orthorhombic BaSr2Zn4 in Immm, orthorhombic was studied in HSE, where its calculated band gap equals 0.00 eV. Within HSE06+D3(BJ), trigonal Y2GeBr2 in P-3m1, trigonal (on the lattice of La2GeBr2) is found to have a calculated band gap of 1.08 eV. tetragonal YBiO4 in I41/amd, tetragonal was studied in PBEsol0, where its calculated band gap equals 3.10 eV. Within LAK, hexagonal SrNiPdSn in P-6m2, hexagonal is found to have a calculated band gap of 0.00 eV. Within evGW0@r2SCAN, orthorhombic TlVF8 in Amm2, orthorhombic is found to have a calculated band gap of 4.62 eV. Within HSE, monoclinic Ge3Si3C2 in Pm, monoclinic (+1.5% biaxial strain in the (001) plane) is found to have a calculated band gap of 0.00 eV. monoclinic RuIrAg3Al5 in Cm, monoclinic (on the lattice of RuIrCu3Al5) was studied in HSE, where its calculated band gap equals 0.00 eV. monoclinic Pb2GeF8 in C2/m, monoclinic was studied in HSE, where its calculated band gap equals 5.94 eV.